Simulation summary

rhombohedral HfTi2Zn9 [#166] by DFT (r2SCAN) -> Ti NQCC (absolute value) 0.759 MHz, max. NQR freq. (Ti) 0.163 MHz
monoclinic AsBeHRb2 [#11] by r²SCAN+rVV10 -> As NQCC (absolute value) 35.9 MHz, max. NQR freq. (As) 19.7 MHz, EFG tensor eigenvalue Vzz for H 0.75 ×10²¹ V/m², asymmetry parameter of the electric field gradient at H 0.16, H NQCC (absolute value) 0.052 MHz, max. NQR freq. (H) 0.041 MHz